First-principles data

When the reaction Sn-O + H2 → Sn-H + H-O of one molecule with one Sn-O bond in amorphous phase of ZnSnO<sub>3</sub> (at one 2.11 Å bond picked for a low transition state, with the attacked Sn bonded to 6 O, and the leaving O to 1 Zn and 2 Sn at angles of 116° and 133° to the bond, in the product) is calculated with r2SCAN+rVV10 (remark: a learned potential made the glass; other bonds change too; reducing the cations instead may be far more favourable; the molecule falls apart with no barrier), the Sn(attacked)–O(leaving) distance is 3.13 angstrom, the distance of the molecule's attacking hydrogen atom from the attacked tin atom is 1.83 angstrom, the H(attacking)–H(transferred) distance is 3.22 angstrom and the internuclear distance r from the migrating H to the leaving-group O is 0.99 angstrom.